- MgO [Fm-3m], Pd on Mg's site, charge 0, spin 1, about Oh symmetry: hybrid DFT (HSE06) net spin magnetization summed over all Mg sites 0.01 electrons, net spin magnetization summed over all O sites 0.63 electrons, net spin magnetization summed over all Pd sites 1.36 electrons